DFT results

According to PET-OMat-S+D3(BJ) (machine-learned potential), TiSnS3Se (P3m1) (-4.5% isotropic strain within the (0001) plane) has an energy relative to the unstrained cell of 43.12 meV/atom and a mean in-plane stress, positive in tension of -7.614 GPa.